Relaxed structures from a DFT study of Ar at the Σ17 (410)[001] symmetric tilt grain boundary in fcc Cu

They can include metastable forms and reference structures, such as a clean host or a free molecule. Learned potentials proposed many of the starting structures, and made any amorphous part.

A periodic cell (ArCu161), relaxed in r2SCAN with the first 27 atoms held:
162
Lattice="5.3635 -7.3714 0 5.3635 7.3714 0 0 0 23.923" pbc="T T T"
Cu 3.576 -4.219 0
Cu 7.151 -4.219 0
Cu 1.788 -2.368 0
Cu 5.363 -2.368 0
Cu 8.939 -2.368 0
Cu 3.576 -0.563 0
Cu 7.151 -0.563 0
Cu 5.363 3.152 0
Cu 5.363 6.808 0
Cu 5.363 -5.794 1.153
Cu 3.576 1.577 1.153
Cu 7.151 1.577 1.153
Cu 1.788 -0.205 1.53
Cu 5.363 -0.205 1.53
Cu 8.939 -0.205 1.53
Cu 3.576 -2.046 1.851
Cu 7.151 -2.046 1.851
Cu 5.363 5.325 1.851
Cu 3.576 -2.046 22.072
Cu 7.151 -2.046 22.072
Cu 5.363 5.325 22.072
Cu 1.788 -0.205 22.393
Cu 5.363 -0.205 22.393
Cu 8.939 -0.205 22.393
Cu 5.363 -5.794 22.77
Cu 3.576 1.577 22.77
Cu 7.151 1.577 22.77
Cu 5.365 -3.661 2.182
Cu 3.575 3.71 2.181
Cu 7.152 3.711 2.182
Cu 1.788 2.008 2.72
Cu 5.364 2.007 2.718
Cu 8.941 2.008 2.718
Cu 5.364 -7.18 3.19
Cu 3.577 0.187 3.19
Cu 7.153 0.187 3.19
Cu 1.79 -1.556 3.597
Cu 5.367 -1.56 3.597
Cu 8.94 -1.556 3.597
Cu 3.578 -3.258 4.006
Cu 7.153 -3.258 4.007
Cu 5.365 4.114 4.004
Cu 5.366 -4.969 4.415
Cu 3.576 2.397 4.407
Cu 7.156 2.396 4.408
Cu 1.792 0.649 4.865
Cu 5.367 0.642 4.859
Cu 8.941 0.649 4.866
Cu 3.581 -1.108 5.324
Cu 7.155 -1.108 5.325
Cu 5.367 6.271 5.317
Cu 3.58 4.535 5.744
Cu 7.157 4.535 5.744
Cu 5.369 -2.833 5.754
Cu 5.37 2.801 6.135
Cu 3.577 -4.552 6.156
Cu 7.161 -4.553 6.156
Cu 5.37 -6.272 6.572
Cu 3.588 1.083 6.572
Cu 7.152 1.084 6.572
Cu 1.794 -0.654 7.016
Cu 5.371 -0.655 7.019
Cu 8.948 -0.654 7.017
Cu 3.569 -2.41 7.486
Cu 7.175 -2.41 7.486
Cu 5.371 4.947 7.452
Cu 5.373 -4.117 7.906
Cu 3.62 3.225 7.888
Cu 7.123 3.225 7.888
Cu 1.812 1.533 8.295
Cu 5.371 1.526 8.324
Cu 8.931 1.533 8.296
Cu 3.578 -0.207 8.72
Cu 7.166 -0.207 8.72
Cu 5.374 7.157 8.695
Cu 1.74 -2.009 9.145
Cu 5.372 -1.983 9.147
Cu 9.008 -2.009 9.147
Cu 3.508 -3.736 9.647
Cu 7.236 -3.734 9.645
Cu 5.372 3.653 9.768
Cu 5.372 -5.387 9.993
Cu 3.611 2.008 10.091
Cu 7.132 2.005 10.091
Cu 1.775 0.238 10.397
Cu 5.372 0.151 10.401
Cu 8.972 0.232 10.398
Cu 3.409 -1.572 10.753
Cu 7.332 -1.571 10.751
Cu 5.377 5.821 10.802
Cu 5.373 -6.751 11.959
Ar 5.369 -3.075 11.961
Cu 3.602 0.491 11.959
Cu 7.142 0.49 11.959
Cu 1.93 2.287 11.962
Cu 5.371 2.29 11.961
Cu 8.816 2.28 11.963
Cu 3.679 4.189 11.964
Cu 7.068 4.183 11.963
Cu 5.375 5.816 13.119
Cu 3.406 -1.573 13.168
Cu 7.335 -1.575 13.168
Cu 1.772 0.236 13.522
Cu 5.37 0.152 13.518
Cu 8.971 0.234 13.521
Cu 3.611 2.004 13.831
Cu 7.131 2.003 13.831
Cu 5.37 -5.39 13.925
Cu 5.371 3.649 14.158
Cu 3.507 -3.74 14.273
Cu 7.237 -3.739 14.273
Cu 1.738 -2.012 14.777
Cu 5.37 -1.986 14.771
Cu 9.006 -2.011 14.775
Cu 3.577 -0.209 15.2
Cu 7.164 -0.209 15.2
Cu 5.372 7.155 15.224
Cu 1.81 1.53 15.626
Cu 5.371 1.523 15.6
Cu 8.932 1.531 15.626
Cu 5.373 -4.122 16.013
Cu 3.618 3.221 16.033
Cu 7.123 3.222 16.034
Cu 3.569 -2.414 16.435
Cu 7.174 -2.413 16.433
Cu 5.369 4.947 16.469
Cu 1.793 -0.656 16.904
Cu 5.37 -0.657 16.903
Cu 8.946 -0.654 16.904
Cu 5.37 -6.276 17.35
Cu 3.586 1.081 17.349
Cu 7.152 1.082 17.35
Cu 3.578 -4.556 17.767
Cu 7.16 -4.555 17.766
Cu 5.369 2.802 17.787
Cu 5.368 -2.837 18.167
Cu 3.579 4.535 18.177
Cu 7.156 4.534 18.177
Cu 3.579 -1.109 18.597
Cu 7.155 -1.108 18.597
Cu 5.368 6.272 18.604
Cu 1.793 0.648 19.057
Cu 5.366 0.641 19.061
Cu 8.942 0.648 19.056
Cu 5.365 -4.973 19.509
Cu 3.576 2.397 19.515
Cu 7.156 2.396 19.515
Cu 3.578 -3.258 19.916
Cu 7.152 -3.258 19.915
Cu 5.366 4.117 19.918
Cu 1.79 -1.556 20.325
Cu 5.364 -1.56 20.324
Cu 8.941 -1.556 20.324
Cu 5.365 -7.181 20.733
Cu 3.577 0.187 20.733
Cu 7.152 0.187 20.732
Cu 1.787 2.009 21.204
Cu 5.366 2.008 21.205
Cu 8.94 2.009 21.204
Cu 5.364 -3.661 21.741
Cu 3.576 3.711 21.739
Cu 7.152 3.711 21.741

A periodic cell (ArCu161), relaxed in r2SCAN with the first 27 atoms held:
162
Lattice="5.3635 -7.3714 0 5.3635 7.3714 0 0 0 23.923" pbc="T T T"
Cu 3.576 -4.219 0
Cu 7.151 -4.219 0
Cu 1.788 -2.368 0
Cu 5.363 -2.368 0
Cu 8.939 -2.368 0
Cu 3.576 -0.563 0
Cu 7.151 -0.563 0
Cu 5.363 3.152 0
Cu 5.363 6.808 0
Cu 5.363 -5.794 1.153
Cu 3.576 1.577 1.153
Cu 7.151 1.577 1.153
Cu 1.788 -0.205 1.53
Cu 5.363 -0.205 1.53
Cu 8.939 -0.205 1.53
Cu 3.576 -2.046 1.851
Cu 7.151 -2.046 1.851
Cu 5.363 5.325 1.851
Cu 3.576 -2.046 22.072
Cu 7.151 -2.046 22.072
Cu 5.363 5.325 22.072
Cu 1.788 -0.205 22.393
Cu 5.363 -0.205 22.393
Cu 8.939 -0.205 22.393
Cu 5.363 -5.794 22.77
Cu 3.576 1.577 22.77
Cu 7.151 1.577 22.77
Cu 5.364 -3.64 2.174
Cu 3.578 3.731 2.18
Cu 7.148 3.73 2.182
Cu 1.792 2.055 2.706
Cu 5.364 2.052 2.714
Cu 8.936 2.055 2.707
Cu 5.365 -7.134 3.194
Cu 3.582 0.238 3.198
Cu 7.147 0.238 3.198
Cu 1.794 -1.499 3.612
Cu 5.367 -1.505 3.607
Cu 8.938 -1.498 3.611
Cu 3.576 -3.186 4.015
Cu 7.156 -3.186 4.014
Cu 5.365 4.188 4.018
Cu 5.367 -4.877 4.396
Cu 3.583 2.489 4.417
Cu 7.149 2.49 4.417
Cu 5.367 0.743 4.878
Cu 1.799 0.752 4.858
Cu 8.936 0.754 4.856
Cu 3.597 -1.004 5.346
Cu 7.142 -1.002 5.345
Cu 5.369 6.373 5.338
Cu 5.372 -2.726 5.779
Cu 3.58 4.657 5.775
Cu 7.157 4.655 5.776
Cu 3.578 -4.418 6.161
Cu 7.165 -4.419 6.163
Cu 5.367 2.953 6.171
Cu 5.373 -6.111 6.54
Cu 3.584 1.239 6.58
Cu 7.154 1.241 6.579
Cu 1.813 -0.485 7.003
Cu 8.932 -0.482 7.003
Cu 5.371 -0.532 7.081
Cu 3.616 -2.283 7.515
Cu 7.13 -2.278 7.513
Cu 5.371 5.111 7.501
Cu 5.373 -3.954 7.957
Cu 3.594 3.406 7.957
Cu 7.144 3.4 7.956
Cu 5.368 1.698 8.291
Cu 1.789 1.801 8.326
Cu 8.956 1.797 8.322
Cu 5.375 -7.337 8.612
Cu 3.557 -0.012 8.707
Cu 7.185 -0.007 8.705
Cu 1.844 -1.791 9.08
Cu 8.901 -1.782 9.081
Cu 5.369 3.761 9.778
Cu 3.332 -3.568 9.938
Cu 7.426 -3.558 9.957
Cu 5.375 -5.146 10.171
Cu 3.623 2.099 10.186
Cu 7.121 2.102 10.186
Cu 1.766 0.448 10.289
Cu 5.374 0.464 10.312
Cu 8.982 0.452 10.287
Ar 5.373 -2.001 10.419
Cu 5.375 5.976 10.534
Cu 2.158 -1.568 11.452
Cu 8.594 -1.56 11.457
Cu 3.583 0.377 11.907
Cu 7.163 0.38 11.907
Cu 5.372 -6.896 11.96
Cu 1.78 2.207 12.049
Cu 8.966 2.213 12.045
Cu 5.371 2.147 12.081
Cu 3.58 3.763 12.463
Cu 7.163 3.762 12.466
Cu 5.374 -3.566 12.642
Cu 5.373 5.559 12.962
Cu 3.688 -1.785 13.181
Cu 7.059 -1.783 13.181
Cu 1.816 -0.02 13.498
Cu 5.372 0.013 13.524
Cu 8.929 -0.017 13.502
Cu 3.583 1.755 13.915
Cu 7.161 1.756 13.916
Cu 5.372 -5.617 13.959
Cu 3.568 -3.925 14.31
Cu 7.177 -3.926 14.311
Cu 5.371 3.459 14.263
Cu 1.778 -2.187 14.71
Cu 8.965 -2.187 14.709
Cu 5.373 -2.181 14.836
Cu 3.584 -0.391 15.232
Cu 7.156 -0.389 15.232
Cu 5.37 6.948 15.163
Cu 1.798 1.337 15.639
Cu 8.944 1.339 15.64
Cu 5.37 1.36 15.652
Cu 5.37 -4.295 16.078
Cu 3.589 3.081 16.05
Cu 7.15 3.083 16.051
Cu 3.559 -2.556 16.475
Cu 7.181 -2.555 16.475
Cu 5.369 4.813 16.452
Cu 1.782 -0.811 16.893
Cu 5.368 -0.797 16.927
Cu 8.957 -0.81 16.893
Cu 5.369 -6.429 17.346
Cu 3.577 0.954 17.364
Cu 7.158 0.956 17.364
Cu 3.578 -4.677 17.782
Cu 7.16 -4.677 17.783
Cu 5.367 2.698 17.787
Cu 5.367 -2.936 18.189
Cu 3.589 4.429 18.196
Cu 7.147 4.429 18.194
Cu 3.57 -1.199 18.613
Cu 7.164 -1.199 18.612
Cu 5.367 6.168 18.609
Cu 1.786 0.555 19.055
Cu 5.366 0.558 19.063
Cu 8.947 0.555 19.053
Cu 5.366 -5.05 19.508
Cu 3.577 2.321 19.515
Cu 7.155 2.321 19.514
Cu 3.577 -3.317 19.923
Cu 7.152 -3.318 19.924
Cu 5.367 4.051 19.933
Cu 1.787 -1.608 20.332
Cu 5.365 -1.606 20.329
Cu 8.944 -1.608 20.332
Cu 5.365 -7.227 20.735
Cu 3.574 0.144 20.737
Cu 7.155 0.144 20.737
Cu 1.787 1.969 21.196
Cu 5.365 1.968 21.198
Cu 8.941 1.969 21.195
Cu 5.364 -3.678 21.741
Cu 3.575 3.692 21.744
Cu 7.153 3.692 21.743

A periodic cell (ArCu162), relaxed in r2SCAN with the first 27 atoms held:
163
Lattice="5.3635 -7.3714 0 5.3635 7.3714 0 0 0 23.923" pbc="T T T"
Cu 3.576 -4.219 0
Cu 7.151 -4.219 0
Cu 1.788 -2.368 0
Cu 5.363 -2.368 0
Cu 8.939 -2.368 0
Cu 3.576 -0.563 0
Cu 7.151 -0.563 0
Cu 5.363 3.152 0
Cu 5.363 6.808 0
Cu 5.363 -5.794 1.153
Cu 3.576 1.577 1.153
Cu 7.151 1.577 1.153
Cu 1.788 -0.205 1.53
Cu 5.363 -0.205 1.53
Cu 8.939 -0.205 1.53
Cu 3.576 -2.046 1.851
Cu 7.151 -2.046 1.851
Cu 5.363 5.325 1.851
Cu 3.576 -2.046 22.072
Cu 7.151 -2.046 22.072
Cu 5.363 5.325 22.072
Cu 1.788 -0.205 22.393
Cu 5.363 -0.205 22.393
Cu 8.939 -0.205 22.393
Cu 5.363 -5.794 22.77
Cu 3.576 1.577 22.77
Cu 7.151 1.577 22.77
Cu 5.362 -3.66 2.165
Cu 3.579 3.711 2.166
Cu 7.151 3.711 2.168
Cu 1.79 2.014 2.695
Cu 5.367 2.011 2.701
Cu 8.936 2.011 2.7
Cu 5.361 -7.188 3.171
Cu 3.581 0.187 3.171
Cu 7.153 0.187 3.173
Cu 1.789 -1.564 3.581
Cu 5.37 -1.562 3.576
Cu 8.941 -1.565 3.578
Cu 3.576 -3.265 3.987
Cu 7.155 -3.268 3.983
Cu 5.366 4.105 3.991
Cu 5.365 -4.984 4.376
Cu 3.585 2.392 4.384
Cu 7.152 2.394 4.39
Cu 1.792 0.645 4.813
Cu 5.372 0.648 4.835
Cu 8.937 0.64 4.83
Cu 3.589 -1.11 5.274
Cu 7.158 -1.112 5.287
Cu 5.36 6.256 5.282
Cu 5.379 -2.853 5.7
Cu 3.573 4.52 5.712
Cu 7.156 4.526 5.722
Cu 3.586 -4.581 6.109
Cu 7.158 -4.586 6.107
Cu 5.369 2.806 6.136
Cu 5.369 -6.308 6.521
Cu 3.582 1.077 6.53
Cu 7.162 1.078 6.547
Cu 1.801 -0.643 6.932
Cu 5.377 -0.667 6.963
Cu 8.938 -0.671 6.972
Cu 3.611 -2.429 7.388
Cu 7.149 -2.434 7.424
Cu 5.356 4.963 7.414
Cu 5.385 -4.18 7.824
Cu 3.544 3.218 7.855
Cu 7.195 3.225 7.859
Cu 5.371 1.49 8.249
Cu 1.782 1.488 8.275
Cu 8.967 1.487 8.261
Cu 7.152 -0.253 8.678
Cu 3.602 -0.232 8.667
Cu 5.37 7.152 8.668
Cu 1.842 -1.92 8.987
Cu 5.358 -2.004 9.076
Cu 8.912 -2.003 9.104
Cu 5.338 3.608 9.49
Cu 3.716 -3.76 9.573
Cu 7.078 -3.756 9.627
Cu 3.56 1.938 9.974
Cu 7.19 1.888 9.964
Cu 5.366 -5.42 10.07
Cu 8.943 0.129 10.363
Cu 1.824 0.18 10.41
Cu 5.36 0.221 10.388
Cu 5.482 5.808 10.696
Cu 3.657 -1.612 10.777
Cu 6.967 -1.598 10.763
Cu 7.196 4.083 10.874
Cu 5.309 -6.888 11.957
Cu 7.209 0.482 11.956
Cu 3.609 0.582 11.957
Cu 1.671 2.23 11.957
Cu 5.602 2.294 11.96
Cu 8.88 2.379 11.957
Ar 3.627 4.234 11.957
Cu 5.347 -3.218 12.103
Cu 7.172 4.063 13.056
Cu 3.597 -1.6 13.152
Cu 7.019 -1.573 13.185
Cu 5.48 5.809 13.225
Cu 1.813 0.194 13.511
Cu 5.354 0.208 13.528
Cu 8.945 0.139 13.559
Cu 5.363 -5.416 13.845
Cu 3.559 1.932 13.944
Cu 7.18 1.875 13.96
Cu 3.707 -3.763 14.34
Cu 7.079 -3.758 14.28
Cu 5.325 3.603 14.438
Cu 5.351 -2.01 14.814
Cu 8.918 -2.001 14.826
Cu 1.827 -1.921 14.939
Cu 3.593 -0.233 15.254
Cu 7.15 -0.25 15.256
Cu 5.366 7.157 15.257
Cu 1.779 1.491 15.649
Cu 5.362 1.484 15.673
Cu 8.965 1.491 15.664
Cu 5.383 -4.178 16.093
Cu 3.536 3.213 16.065
Cu 7.191 3.222 16.059
Cu 3.609 -2.428 16.524
Cu 7.142 -2.436 16.489
Cu 5.351 4.961 16.514
Cu 5.37 -0.673 16.95
Cu 8.936 -0.669 16.956
Cu 1.797 -0.642 16.991
Cu 5.366 -6.304 17.403
Cu 3.579 1.075 17.394
Cu 7.158 1.078 17.377
Cu 3.584 -4.576 17.812
Cu 7.155 -4.587 17.816
Cu 5.365 2.805 17.785
Cu 5.376 -2.853 18.219
Cu 3.567 4.518 18.208
Cu 7.156 4.526 18.198
Cu 3.589 -1.11 18.646
Cu 7.152 -1.113 18.631
Cu 5.359 6.258 18.643
Cu 1.792 0.645 19.11
Cu 5.371 0.645 19.084
Cu 8.935 0.642 19.092
Cu 5.363 -4.982 19.548
Cu 3.582 2.39 19.539
Cu 7.15 2.395 19.533
Cu 3.577 -3.263 19.936
Cu 7.153 -3.267 19.94
Cu 5.364 4.106 19.93
Cu 1.789 -1.564 20.34
Cu 5.368 -1.562 20.344
Cu 8.936 -1.564 20.342
Cu 7.151 0.187 20.748
Cu 5.36 -7.187 20.752
Cu 3.581 0.187 20.753
Cu 1.79 2.015 21.228
Cu 5.366 2.011 21.221
Cu 8.937 2.011 21.223
Cu 5.362 -3.66 21.758
Cu 3.578 3.711 21.755
Cu 7.151 3.712 21.753

A periodic cell (ArCu162), relaxed in r2SCAN with the first 27 atoms held:
163
Lattice="5.3635 -7.3714 0 5.3635 7.3714 0 0 0 23.923" pbc="T T T"
Cu 3.576 -4.219 0
Cu 7.151 -4.219 0
Cu 1.788 -2.368 0
Cu 5.363 -2.368 0
Cu 8.939 -2.368 0
Cu 3.576 -0.563 0
Cu 7.151 -0.563 0
Cu 5.363 3.152 0
Cu 5.363 6.808 0
Cu 5.363 -5.794 1.153
Cu 3.576 1.577 1.153
Cu 7.151 1.577 1.153
Cu 1.788 -0.205 1.53
Cu 5.363 -0.205 1.53
Cu 8.939 -0.205 1.53
Cu 3.576 -2.046 1.851
Cu 7.151 -2.046 1.851
Cu 5.363 5.325 1.851
Cu 3.576 -2.046 22.072
Cu 7.151 -2.046 22.072
Cu 5.363 5.325 22.072
Cu 1.788 -0.205 22.393
Cu 5.363 -0.205 22.393
Cu 8.939 -0.205 22.393
Cu 5.363 -5.794 22.77
Cu 3.576 1.577 22.77
Cu 7.151 1.577 22.77
Cu 5.365 -3.661 2.171
Cu 3.576 3.71 2.172
Cu 7.153 3.71 2.174
Cu 1.788 2.008 2.707
Cu 5.365 2.006 2.712
Cu 8.942 2.007 2.711
Cu 5.365 -7.184 3.181
Cu 3.58 0.186 3.183
Cu 7.154 0.184 3.186
Cu 1.795 -1.558 3.587
Cu 5.371 -1.562 3.588
Cu 8.939 -1.559 3.588
Cu 3.587 -3.262 3.993
Cu 7.152 -3.263 3.992
Cu 5.367 4.114 3.99
Cu 5.37 -4.975 4.399
Cu 3.576 2.393 4.391
Cu 7.162 2.392 4.392
Cu 1.794 0.648 4.845
Cu 5.369 0.633 4.852
Cu 8.946 0.642 4.853
Cu 3.592 -1.113 5.307
Cu 7.154 -1.117 5.318
Cu 5.37 6.264 5.296
Cu 5.378 -2.837 5.736
Cu 3.572 4.529 5.723
Cu 7.172 4.529 5.718
Cu 3.589 -4.56 6.134
Cu 7.16 -4.556 6.137
Cu 5.372 2.799 6.097
Cu 3.588 1.073 6.547
Cu 7.161 1.071 6.541
Cu 5.375 -6.28 6.555
Cu 1.799 -0.661 6.975
Cu 5.374 -0.672 7.03
Cu 8.959 -0.675 6.997
Cu 5.375 4.926 7.405
Cu 3.595 -2.413 7.459
Cu 7.169 -2.412 7.491
Cu 7.139 3.214 7.845
Cu 5.379 -4.108 7.888
Cu 3.618 3.223 7.853
Cu 5.375 1.544 8.241
Cu 1.824 1.521 8.261
Cu 8.933 1.51 8.263
Cu 3.558 -0.231 8.706
Cu 7.194 -0.226 8.683
Cu 5.386 7.127 8.67
Cu 1.745 -2.014 9.06
Cu 9.058 -2.033 9.137
Cu 5.35 -1.992 9.234
Cu 7.243 -3.751 9.612
Cu 3.508 -3.749 9.591
Cu 5.413 3.634 9.735
Cu 5.367 -5.461 9.902
Cu 7.151 1.978 10.045
Cu 3.626 2.009 10.054
Cu 5.38 0.27 10.25
Cu 8.983 0.206 10.393
Cu 1.787 0.256 10.384
Cu 7.375 -1.613 10.707
Cu 3.273 -1.658 10.791
Cu 5.476 5.801 10.794
Cu 3.725 4.185 11.767
Cu 5.373 -6.788 11.959
Ar 5.368 -3.693 11.962
Cu 5.37 -1.32 11.954
Cu 3.651 0.445 11.952
Cu 7.093 0.441 11.965
Cu 2.073 2.236 11.97
Cu 8.676 2.224 11.957
Cu 5.373 2.299 11.961
Cu 7.026 4.176 12.16
Cu 7.461 -1.664 13.129
Cu 5.28 5.795 13.126
Cu 3.368 -1.611 13.212
Cu 1.764 0.212 13.527
Cu 8.958 0.244 13.535
Cu 5.362 0.267 13.667
Cu 3.593 1.978 13.878
Cu 7.117 2.001 13.868
Cu 5.372 -5.466 14.016
Cu 5.335 3.629 14.191
Cu 3.498 -3.756 14.308
Cu 7.234 -3.754 14.331
Cu 5.392 -1.994 14.69
Cu 1.689 -2.035 14.787
Cu 8.999 -2.019 14.856
Cu 3.549 -0.227 15.238
Cu 7.184 -0.234 15.213
Cu 5.359 7.124 15.249
Cu 1.806 1.506 15.66
Cu 5.365 1.538 15.682
Cu 8.919 1.518 15.659
Cu 5.363 -4.116 16.031
Cu 3.601 3.21 16.077
Cu 7.124 3.22 16.069
Cu 3.574 -2.415 16.431
Cu 7.149 -2.416 16.462
Cu 5.364 4.925 16.513
Cu 1.781 -0.677 16.925
Cu 5.367 -0.673 16.894
Cu 8.941 -0.662 16.944
Cu 5.363 -6.284 17.368
Cu 3.576 1.068 17.381
Cu 7.151 1.071 17.375
Cu 3.578 -4.56 17.785
Cu 7.146 -4.564 17.788
Cu 5.365 2.8 17.825
Cu 5.358 -2.842 18.184
Cu 3.565 4.528 18.202
Cu 7.164 4.527 18.199
Cu 3.58 -1.117 18.605
Cu 7.143 -1.113 18.615
Cu 5.365 6.264 18.625
Cu 1.787 0.64 19.071
Cu 5.363 0.632 19.069
Cu 8.939 0.644 19.076
Cu 5.36 -4.978 19.523
Cu 3.571 2.393 19.531
Cu 7.156 2.392 19.531
Cu 3.578 -3.263 19.93
Cu 7.144 -3.262 19.928
Cu 5.364 4.115 19.933
Cu 1.791 -1.559 20.334
Cu 5.36 -1.562 20.332
Cu 8.936 -1.559 20.335
Cu 5.363 -7.184 20.743
Cu 3.576 0.184 20.737
Cu 7.149 0.185 20.74
Cu 1.786 2.007 21.212
Cu 5.364 2.006 21.21
Cu 8.94 2.009 21.216
Cu 3.575 3.711 21.747
Cu 7.151 3.711 21.749
Cu 5.363 -3.661 21.751

A periodic cell (ArCu161), relaxed in r2SCAN with the first 27 atoms held:
162
Lattice="5.3635 -7.3714 0 5.3635 7.3714 0 0 0 23.923" pbc="T T T"
Cu 3.576 -4.219 0
Cu 7.151 -4.219 0
Cu 1.788 -2.368 0
Cu 5.363 -2.368 0
Cu 8.939 -2.368 0
Cu 3.576 -0.563 0
Cu 7.151 -0.563 0
Cu 5.363 3.152 0
Cu 5.363 6.808 0
Cu 5.363 -5.794 1.153
Cu 3.576 1.577 1.153
Cu 7.151 1.577 1.153
Cu 1.788 -0.205 1.53
Cu 5.363 -0.205 1.53
Cu 8.939 -0.205 1.53
Cu 3.576 -2.046 1.851
Cu 7.151 -2.046 1.851
Cu 5.363 5.325 1.851
Cu 3.576 -2.046 22.072
Cu 7.151 -2.046 22.072
Cu 5.363 5.325 22.072
Cu 1.788 -0.205 22.393
Cu 5.363 -0.205 22.393
Cu 8.939 -0.205 22.393
Cu 5.363 -5.794 22.77
Cu 3.576 1.577 22.77
Cu 7.151 1.577 22.77
Cu 5.366 -3.66 2.182
Cu 3.574 3.711 2.182
Cu 7.15 3.71 2.172
Cu 1.788 2.01 2.722
Cu 5.36 2.011 2.714
Cu 8.944 2.011 2.714
Cu 5.368 -7.178 3.19
Cu 3.573 0.193 3.189
Cu 7.153 0.191 3.18
Cu 1.79 -1.556 3.592
Cu 5.362 -1.554 3.593
Cu 8.945 -1.554 3.593
Cu 3.576 -3.258 3.999
Cu 7.153 -3.252 4.014
Cu 5.367 4.115 3.999
Cu 5.369 -4.967 4.417
Cu 3.575 2.405 4.415
Cu 7.154 2.401 4.394
Cu 1.791 0.65 4.87
Cu 5.364 0.653 4.853
Cu 8.945 0.653 4.853
Cu 3.574 -1.102 5.318
Cu 7.156 -1.089 5.301
Cu 5.375 6.269 5.319
Cu 5.357 -2.824 5.743
Cu 3.593 4.547 5.743
Cu 7.157 4.531 5.736
Cu 3.573 -4.558 6.143
Cu 5.378 2.812 6.141
Cu 7.158 -4.548 6.166
Cu 5.373 -6.283 6.571
Cu 3.58 1.088 6.571
Cu 7.157 1.107 6.556
Cu 1.796 -0.671 7.034
Cu 5.365 -0.626 7.001
Cu 8.953 -0.625 7.001
Cu 7.16 -2.367 7.431
Cu 3.542 -2.417 7.472
Cu 5.412 4.955 7.471
Cu 5.328 -4.133 7.88
Cu 3.629 3.239 7.879
Cu 7.157 3.24 7.916
Cu 1.797 1.476 8.296
Cu 5.365 1.55 8.306
Cu 8.952 1.551 8.305
Cu 3.57 -0.207 8.735
Cu 7.161 -0.169 8.705
Cu 5.388 7.165 8.733
Cu 5.323 -1.954 9.059
Cu 8.997 -1.951 9.06
Cu 1.796 -2.025 9.244
Cu 7.162 -3.806 9.421
Cu 3.599 -3.72 9.755
Cu 5.354 3.653 9.758
Cu 5.407 -5.313 10.119
Cu 7.16 2.017 10.075
Cu 3.55 2.057 10.12
Cu 1.797 0.183 10.443
Cu 5.346 0.266 10.363
Cu 8.976 0.266 10.361
Cu 3.64 -1.591 10.809
Cu 5.317 5.784 10.808
Ar 7.149 -2.106 11.118
Cu 7.159 4.205 11.808
Cu 5.35 -6.832 11.97
Cu 3.607 0.536 11.969
Cu 7.162 0.538 11.953
Cu 1.796 2.278 12.014
Cu 5.438 2.281 11.961
Cu 8.884 2.284 11.961
Cu 5.12 -3.36 12.438
Cu 3.84 4.013 12.427
Cu 3.496 -1.599 13.137
Cu 5.46 5.772 13.136
Cu 7.162 -1.516 13.377
Cu 1.797 0.192 13.523
Cu 5.363 0.167 13.536
Cu 8.956 0.166 13.539
Cu 5.349 -5.39 13.878
Cu 7.16 1.935 13.874
Cu 3.608 1.983 13.875
Cu 3.494 -3.758 14.245
Cu 7.161 -3.764 14.21
Cu 5.461 3.612 14.242
Cu 5.296 -2.053 14.747
Cu 9.025 -2.056 14.745
Cu 1.794 -2.003 14.806
Cu 3.572 -0.221 15.214
Cu 5.382 7.15 15.215
Cu 7.158 -0.187 15.288
Cu 1.796 1.516 15.626
Cu 5.363 1.513 15.639
Cu 8.954 1.514 15.64
Cu 5.365 -4.154 16.034
Cu 3.589 3.216 16.032
Cu 7.158 3.202 16.049
Cu 7.159 -2.43 16.409
Cu 3.57 -2.434 16.47
Cu 5.381 4.936 16.47
Cu 1.793 -0.666 16.926
Cu 5.354 -0.682 16.906
Cu 8.959 -0.681 16.905
Cu 5.373 -6.296 17.359
Cu 3.576 1.074 17.359
Cu 7.155 1.076 17.384
Cu 3.584 -4.571 17.788
Cu 7.156 -4.564 17.769
Cu 5.364 2.799 17.789
Cu 5.373 -2.847 18.173
Cu 3.573 4.524 18.173
Cu 7.156 4.519 18.192
Cu 3.577 -1.114 18.613
Cu 7.154 -1.121 18.592
Cu 5.369 6.257 18.612
Cu 1.791 0.644 19.068
Cu 5.361 0.635 19.065
Cu 8.947 0.635 19.064
Cu 5.369 -4.978 19.517
Cu 3.574 2.392 19.518
Cu 7.154 2.39 19.525
Cu 3.582 -3.261 19.923
Cu 7.152 -3.263 19.92
Cu 5.36 4.109 19.922
Cu 1.789 -1.562 20.33
Cu 5.367 -1.562 20.324
Cu 8.938 -1.562 20.324
Cu 5.366 -7.187 20.737
Cu 3.575 0.185 20.739
Cu 7.153 0.182 20.733
Cu 1.788 2.009 21.211
Cu 5.363 2.006 21.207
Cu 8.942 2.005 21.207
Cu 5.365 -3.661 21.744
Cu 3.575 3.71 21.745
Cu 7.153 3.71 21.743
